First-principles data

With PBEsol+DMFT, we obtain for MoRuCoAl9 (#1) a largest lasting moment of a d shell in the paramagnet of 0.712 μB and a largest instantaneous moment of a d shell of 1.722 μB.